Computed values

At the HSE06 level, Si-site In (In_Si) in Zr₆FeSi₂ (No. 157) (1 of 6 replaced) (remark: doubtful: the cells may differ in a second way, such as a distortion that only some of them made, so their differences needn't come from the stated change) shows a substitution energy of 0.99 eV.
According to r²SCAN+SOC, Au-site Cd (Cd_Au) in BaAuZn₂Ge (No. 107) (1 of 5 replaced) has a substitution energy of 0.87 eV.
According to BLYP, Ag-site Si (Si_Ag) in Ti₂Ag (No. 139) (1 of 9 replaced) (remark: doubtful: it includes the strain energy of another functional's geometry) has a substitution energy of -0.10 eV.
At the rVV10 level, Bi substituting for Se (site 1 of 3) in Pt5S5Se3Te2 (P3m1) (1 in 9) shows a substitution energy of 0.47 eV.
According to r²SCAN, Hf substituting for Sc (next to 2 As, 3 P and 1 Sb) in Sc6P3As2Sb (P-1) (1 in 18) has a substitution energy of 0.44 eV.
According to vdW-DF3-opt2, Mg-site Sc (Sc_Mg) in Sr₃Mg₂Cu₂As₄ (No. 164) (1 of 8 replaced) (remark: doubtful: it includes the strain energy of another functional's geometry) has a substitution energy of -0.06 eV.
According to N12, In-site Au (Au_In) in Mg₅Zn₂In (No. 69) (1 of 4 replaced) (remark: doubtful: it includes the strain energy of another functional's geometry) has a substitution energy of -1.08 eV.
According to r²SCAN+SOC, Sn-site Bi (Bi_Sn) in Ti₃Sn (No. 221) (1 of 8 replaced) (remark: doubtful: it includes the strain energy of another functional's geometry) has a substitution energy of 0.84 eV.